compound	symmetry	case	theory	remark	result
a Ge vacancy near the interface of SiO2 on Si0.75Ge0.25(110) strained to Si	-	2.8 Å into the Si0.75Ge0.25 from interface 1, at a site bonded to 4 Si, Fermi level at the VBM of Si0.75Ge0.25, against Ge	HSE06 hybrid DFT	one site in one model; the defect moves or rebonds away from this site; not checked against measurements	E^f (q = +2) 4.46 eV
amorphous SiO2 with 1.4 free OH per nm²	-	etch step (*O)SiF3 + HCl(g) → *OH + SiClF3(g) (HCl breaking the last Si-O back bond; once the site has reacted with 2 HF), at the Si that starts bonded to F at 1.56, F at 1.57, F at 1.58 and O at 1.59 Å, whose 1.59 Å bond breaks, 1.45 nm² cell	HSE06-D3(BJ)//r²SCAN+rVV10 with a ωB97M-V cluster correction	not checked against measurements; one patch of a glass that a learned potential made; one site of one small amorphous model; the surface is metastable, as it has a lower form	energy change on adsorption of the intact reactant (negative if bound) -0.22 eV; E(separated products) − E(separated reactants) 0.62 eV; reaction energy ΔEr (free reactants to adsorbed products, desorption excluded) 0.16 eV; energy required to desorb the volatile reaction product 0.46 eV
bulk InSb (F-43m) in which 3.12% of the indium sites are occupied by thallium (impurity density 4.5×10²⁰ cm⁻³)	-	without spin-orbit coupling, r2SCAN+rVV10 cell size and shape kept as before doping, periodically spaced neutral dopants	r2SCAN meta-GGA	the same calculation in HSE06 missed its lab check	theoretical Δ(EC − EV) on doping for the host-like band edges -0.056 eV
the reaction Ir(C2H4)2(Cp)* → Ir(C2H4)(Cp)* + C2H4* on Ir(211) precovered with 7.7 NH per nm²	-	1.82 nm² cell	rev-vdW-DF2	this method missed its lab check on clean surfaces' barriers; an adsorbate's ring lies on the surface, and has nearly left its metal; the barrier may be too high, as the path starts above the reactants' lowest state; DFT didn't follow the whole path	forward activation barrier from the adsorbed reactant 0.48 eV
bare GaAs(110)	-	N atom (in C6H18N3Ti; bonded to 2 C and Ti; one of 2 alike) of the adsorbed product of the step Ti(NMe2)4 → Ti(NMe2)3* + NMe2*, coverage 0.74 per nm²	HSE06 ΔSCF on r²SCAN+rVV10 geometries	its lab check passed, but had no case like this; the product may have lower forms; less sure, as electrons probably drifted into a level that the hole pulls down	binding energy Eb of the nitrogen 1s level with respect to the vacuum level of the surface without adsorbates (calibrated to one measured line) 403.52 eV
product complex of the gas-phase abstraction Co(tmeda)Cl2 + O → Co(CH3N(CH2)CH2CH2N(CH3)CH3)Cl2 + OH	-	quartet; tmeda: tetramethylethylenediamine	PW6B95-D3(BJ)//ωB97X-D3(BJ)	not checked against measurements	enthalpy at 298 K with respect to the infinitely separated reactants -316.9 kJ/mol
the reaction Al(C2H5)(MeCp)* → Al(C2H5)* + (MeCp)* on Al-terminated D023-ZrAl3(110)	-	-	rev-vdW-DF2	this method puts whole depositions too far uphill	reaction energy with each species adsorbed separately -0.24 eV
InGaZnO4 (amorphous, surface OH: 6.9 nm⁻²)	-	band of the O-H stretch of hydrogen-bonded OH bonded to Ga and In (one mode per cell) at the reacting site after the step O-H* + O-MoO2Cl* → (O)2MoO2* + HCl (earlier: MoO2Cl2 binds at O-H and loses Cl as HCl), 1.2 nm² per periodic cell	rev-vdW-DF2	not checked against measurements; one small patch, and a learned potential made the glass; the product may have lower forms	out-of-plane IR intensity per cell 46 km/mol
HfO2/SiO2 on strained Si0.75Ge0.25(001) with the in-plane lattice constant of Si	-	Si atom (bonded to 1 H at 1.49 Å, 1 O at 1.68 Å, 1 Si at 2.34 Å and 1 Ge at 2.42 Å; bonded to the added H; 0.3 Å into the Si0.75Ge0.25 from the Si0.75Ge0.25/SiO2 interface at the channel's upper face) at an O vacancy with added H and OH (charge 0; 0.2 Å into the amorphous SiO2 from the Si0.75Ge0.25/SiO2 interface at the channel's upper face) in a stack	r²SCAN ΔSCF on HSE06 geometries	atoms' shifts narrowly missed their lab check; one small model of the interface; the alloy is an ordered stand-in; the frozen core made Si's shifts 12% too large in test molecules	Si 2p core-level shift relative to the mean binding energy inside defect-free Si0.75Ge0.25 1.26 eV
diamond(111), with one H on each top C atom, after adsorbing 2.3 H per nm²	-	removal of one surface atom as CH(g), 0.88 nm² slab cell	RPBE//r²SCAN+rVV10	not checked against measurements; a rebuilt layer, which a real surface needn't reach; an upper bound	energy required for removal at the least strongly held site found, any ligands being taken from the surface 9.68 eV
hydroxylated hexagonal La2O3(0001) (10.0 OH/nm²)	-	Cl atom (bonded to 3 La of the surface; accepting an H bond from O) of reacted SiHCl3 (split into Cl2HSi (on O) and Cl (on La)), adsorbate coverage of 0.83 per nm²	HSE06 ΔSCF on r²SCAN+rVV10 geometries	its lab check passed, but had no case like this; one of several forms of this termination; the surface is metastable, as it has a lower form; other products may be lower; a little less sure, as it converged slowly	binding energy Eb of the chlorine 2p3/2 level with respect to the vacuum level of the surface without adsorbates (calibrated to one measured line) 201.63 eV
rhombohedral AlLaO3	-	V_O-Mg_Al complex, defect charge of +1	r2SCAN meta-GGA	such values missed their lab check, which had only other elements	initial-state La 3d core-level binding-energy shift relative to the perfect crystal (single atom 2.9 Å from the defect center, lower value of the 2 inequivalent sites at that distance) -0.01 eV; La 3d BE(defective) − BE(pristine), initial state only, single atom, higher-valued of 2 kinds of site at 2.9 Å from the defect centre 0.12 eV; initial-state La 3d core-level binding-energy shift relative to the perfect crystal (single atom 3.0 Å from the defect center, lower value of the 2 inequivalent sites at that distance) -0.12 eV; La 3d BE(defective) − BE(pristine), initial state only, single atom, higher-valued of 2 kinds of site at 3.0 Å from the defect centre -0.05 eV; Al 2p initial-state CLS (binding-energy scale, perfect-crystal reference) of one atom at a distance of 3.1 Å from the defect centre 0.27 eV; La 3d initial-state CLS (binding-energy scale, perfect-crystal reference) of one atom at a distance of 3.8 Å from the defect centre 0.26 eV
the reaction Al(CH3CH(CH2)CH3)3* + RuF5* → Al(CH3CH(CH2)CH3)3F* + RuF4* on Al/Ru-terminated RuAl(110)	-	-	harmonic transition-state theory on rev-vdW-DF2	this method missed its lab check on barriers; close to its periodic image, so may depend on the cell's size; further bonds break past the saddle	log10 of the forward rate constant in s⁻¹ at 200 °C, per site at unit coverages 7.7; log10 of the forward rate constant in s⁻¹ at 300 °C, per site at unit coverages 8.4; log10 of the forward rate constant in s⁻¹ at 400 °C, per site at unit coverages 9.0; log₁₀(k_−1/s⁻¹), reverse step, per site with θ = 1 for each reacting adsorbate, T = 300 °C 1.9
CH3C(CH2)CH3 surface species on a Ni2Al3(10-11) slab with aluminum termination	-	-	optB88-vdW//rev-vdW-DF2	the same calculation in rev-vdW-DF2 missed its lab check on binding energies	adsorption free energy in the harmonic approximation at 200 °C and 10 Pa -0.26 eV; adsorption free energy in the harmonic approximation at 300 °C and 10 Pa 0.01 eV; adsorption free energy in the harmonic approximation at 400 °C and 10 Pa 0.28 eV
one Sr atom on free-standing graphene with a divacancy whose 4 rim atoms are replaced by N and O in turn	-	at the transition state for passing through	r²SCAN+rVV10	-	atom–sheet distance, measured from the sheet's mid-plane 0.23 Å; Bader effective charge of Sr, positive for electron loss 1.57 e; m_Hirshfeld(Sr) 0.00 Bohr magnetons; spin moment of the whole cell (N↑ − N↓) 0.0 Bohr magnetons; nearest-neighbour Sr–N distance 2.30 Å; nearest-neighbour Sr–O distance 2.39 Å
bare TiN(100)	-	C atom (in C4H10N; bonded to N and 3 C) of the adsorbed product of the step SiH2(NHtBu)2 → SiH2(NHtBu)* + NHtBu*, coverage 0.86 per nm²	r²SCAN on r²SCAN+rVV10 geometries	the program warned about the relaxation's electronic state; the product may have lower forms	ground-state q_Bader(C) 0.45 e
dissociation of adsorbed N2H4 into adsorbed NH2NH and H on F-precovered Ru(0001) (11.8 F atoms per nm²)	-	slab cell with a surface area of 1.02 nm²	rev-vdW-DF2	the barrier may be too high, as the path starts above the reactants' lowest state	N-H bond length in the transition state (breaking bond) 1.50 Å; rigid-slab imaginary frequency at the first-order saddle point, given as a positive number 1166 cm-1; total net Bader charge of the adsorbed species in the TS geometry 0.27 e; ZPE(TS) − ZPE(reactant state) -0.21 eV
grain boundary diffusion of Ti along the Σ7 (321)[-111] symmetric tilt boundary in fcc Al	-	-	RPBE	the same calculation in r2SCAN missed its lab check	substitutional titanium energy relative to the most stable titanium state there 0.00 eV; energy difference between the Ti interstitial or interstitialcy and the most stable state of Ti there 0.31 eV
w-Al0.67Sc0.33N(0001) capacitor (Mo(110) electrodes, shorted, V = 0)	-	8 cation planes thick, ordered alloy with zigzag chains of the rarer cation, bcc Mo strained to fit the film, abrupt single-domain model, with Pt in place of the metal of the electrode's first plane at its top interface, polarized away from the top interface	TASK on r²SCAN+rVV10 geometries	not checked against measurements; an electrode reconstructed	modification-induced shift of the top electron barrier height relative to the unmodified interface 1.01 eV
pristine (-111) facet of m-HfO2	-	C atom (in C6H4N3; bonded to H and 2 C; one of 4 alike) of reacted benzotriazole (split into C6H4N3 (on Hf) and H (on O)), adsorbate coverage of 0.76 per nm²	PBEsol ΔSCF on r²SCAN+rVV10 geometries	not checked against measurements; other products may be lower	core-level C 1s binding-energy shift (relative to C bonded to H and 2 C in gaseous benzotriazole, a mean over 4 such atoms) -0.88 eV
bilayer GaSe-structure In2SSe in AbbA BccB stacking with Se faces meeting at the interface (S-In-In-Se below, Se-In-In-S above)	-	stacking notation starts at the bottom, capitals mark anions	DFT-LDA	not checked against measurements	valence band edge referenced to the upper vacuum level -6.086 eV; conduction-band minimum (CBM) measured from the upper-surface vacuum level -4.927 eV
4H-CSi	-	O_i-Ti_Si complex, 4H polytype, charge +1, Cs symmetry, local vibrational mode: the highest of 2, mainly a stretch of C-O	PBEsol at r²SCAN's lattice	-	harm. freq. 1182 cm-1
Sr/Mo co-substituted Pca2₁ HfO2 (Sr on 3.12% of cation sites, Mo on 3.12% of cation sites)	-	at zero stress, single quasirandom Hf30SrMoO64 supercell without domain walls, tensor axes: 1 long axis, 3 along P (P = 0 in fluorite)	r2SCAN meta-GGA	not checked against measurements	piezoelectric tensor component e33 -1.53 C/m²; piezoelectric tensor component e31 -2.77 C/m²; piezoelectric tensor component e32 -1.74 C/m²; piezoelectric tensor component e15 -0.40 C/m²; piezoelectric tensor component e24 0.68 C/m²
O at the Σ5 CSL twist boundary on the (001) plane of fcc Rh	-	1.38 solute atoms/nm²	DFT (PBEsol)	the same calculation in r2SCAN missed its lab check	most negative segregation energy among the sites, from the most stable site in bulk Rh (negative = attractive) -1.49 eV
SiHCl2 adsorbed at Ni/Si-terminated NiSi(111) with 0.6 nm⁻² of pre-adsorbed iPr-dad	-	1.54 nm² cell, iPr-dad: 1,4-diisopropyl-1,4-diazabutadiene	rev-vdW-DF2	this method missed its lab check on clean surfaces; the clean surface's cell may differ in width	change in adsorption energy relative to the clean surface (positive = weaker binding) -0.16 eV
silicon-rich amorphous SiN:H containing 13 at.% hydrogen (modeled as Si52N56H16)	-	reaction Si-H + HBr → Si-Br + H2 of one molecule with one Si-H bond, at one 1.5 Å bond picked for a low transition state and for a low product, with the attacked Si bonded to 1 H, 2 N and 1 Si, and the leaving H to 1 Si	r²SCAN+rVV10	the glass is a bond-switching model	ΔZPE of the pre-reaction complex (vs. free molecule + bare glass) 0.03 eV; ΔE_ZPE at the TS (vs. free gas + empty glass) 0.01 eV; change in zero-point energy on reaction, from the free gas and the empty glass to the reacted glass and the free by-product -0.09 eV
β-Ga2O3	C2/m	Cl on O's site next to Li on Ga's site, charge 0, spin 1/2, on the Ga site with 4 O at a mean 1.84 Å and the O site with 3 Ga at a mean 1.91 Å, about C1 symmetry, nucleus: O with 1 Li at 1.88 Å and 2 Ga at 1.89 to 2.00 Å, with the most spin	HSE06 hybrid DFT	-	¹⁷O Fermi contact term -60.0 MHz; ¹⁷O anisotropic HFCC A_aniso (A∥ = A_iso + 2A_aniso) -123 MHz; electric quadrupole interaction constant eQV_zz/h of O-17 -12.1 MHz; quadrupolar asymmetry parameter ηQ 0.57; net spin within the atom's Voronoi cell 0.801 electrons; local s-channel spin population (PAW-sphere projection) 0.013 electrons
wurtzite OZn	-	Mg_Zn-Cu_Zn complex, q = 0, S = 1/2, approximately C1 symmetry	HSE06 hybrid DFT	-	net spin magnetization summed over all Cu sites 0.81 electrons; net spin magnetization summed over all Mg sites 0.00 electrons; net spin magnetization summed over all O sites 0.18 electrons; net spin magnetization summed over all Zn sites 0.01 electrons
product complex of the gas-phase abstraction Ir(Me-amd)(CO)2 + O → Ir(CH3NC(CH3)NCH2)(CO)2 + OH	-	triplet; Me-amd: N,N'-dimethylacetamidinate	r²SCAN-D4//ωB97X-D3(BJ)	not checked against measurements	enthalpy at 298 K with respect to the infinitely separated reactants -222.8 kJ/mol
adsorbate-free amorphous Al2O3	-	etch step *OH + *OH → *O + H2O(g) (H2O forming from OH and a neighbouring OH; once the site has reacted with 2 HF), at a site with one O that starts bonded to H at 0.97, Al at 1.86 and Al at 1.87 Å, whose 0.97 Å bond breaks, 1.11 nm² cell	r²SCAN+rVV10	one patch of a glass that a learned potential made; the initial surface may have a lower form	highest occupied level of the slab relative to the vacuum level before reaction -7.34 eV; E_LUMO − E_vac of the slab before reaction -2.90 eV
free-standing Hf0.5Zr0.5O2 slab (parent phase: polar orthorhombic Pca21, orientation: (001), cation layers: 4)	-	P along c, Hf and Zr ordered on alternate planes, 1×2 in-plane supercell, transfer of 1 O²⁻ per 53 Å² from the negative side to the positive side	r²SCAN+rVV10	not checked against measurements; it may have no barrier to the lower form; only metastable	bulk-referenced out-of-plane strain between cation planes 1 and 2 (labeled from the face with positive bound polarization charge) 1.1 %; bulk-referenced out-of-plane strain between cation planes 2 and 3 (labeled from the face with positive bound polarization charge) -0.9 %
amorphous oxide with a metal composition of In:Ga:Zn = 2:3:1	-	Zn atom (bonded to 4 O; 2.89 Å from the defect) at interstitial H (charge -1; as H on metal; nearest metals Zn at 1.7 Å, Ga at 2.0 Å, In at 2.2 Å, In at 2.3 Å and Zn at 2.9 Å)	r2SCAN meta-GGA	such values missed their lab check; a learned potential made the glass; usually not the lowest form at this charge	⁶⁷Zn quadrupolar coupling constant C_Q 22.2 MHz; ηQ 0.75